DFT results

At the r2SCAN level, tetragonal Pd<sub>5</sub>ZnP (P4/mmm, no. 123) shows a ρ(300 K) of 12.0 μΩ-cm.

According to PBEsol + spin-orbit coupling, SrAuSi3 (I4mm) has a ρ(300 K) of 20.0 μΩ-cm.